First-principles data

r²SCAN run on ordered NiZr₀.₂₅Ti₀.₇₅ in I4/mmm (remark: doubtful: the cell and its end members may not have kept one structure) finished: ΔE_mix vs. I4/mmm NiTi and I4/mmm NiZr = 18.84 meV/atom